{"formula": "TaC", "sg": "Fm-3m", "case": "dissolved Ir, rich limits set by the pure elements or spontaneous vacancies, ignoring other compounds", "xc": "r2SCAN", "remark": "this method missed its lab check", "equilibrium activation energy for diffusion by the Ta vacancy mechanism, relative to its most stable site (Ta-rich limit) [eV]": 6.91, "equilibrium Ea for C-vacancy-assisted diffusion from the ground-state site, Ta-rich [eV]": 3.77, "equilibrium Ea for Ta-vacancy-assisted diffusion from the ground-state site, C-rich [eV]": 6.28, "equilibrium activation energy for diffusion by the C vacancy mechanism, relative to its most stable site (C-rich limit) [eV]": 5.66}
{"formula": "tantalum(III) nitride", "sg": "P-62m", "case": "Ru impurity, chemical potentials bounded by the elemental phases or spontaneous vacancy formation, competing compounds not considered", "xc": "optB86b-vdW on r2SCAN geometries", "remark": "the same calculation in r2SCAN missed its lab check; may not be converged with the cell's size; this route is in doubt", "equilibrium activation energy for diffusion by the Ta vacancy mechanism, relative to its most stable site (Ta-rich limit) [eV]": 6.35, "equilibrium Ea for Ta-vacancy-assisted diffusion from the ground-state site, N-rich [eV]": 3.67}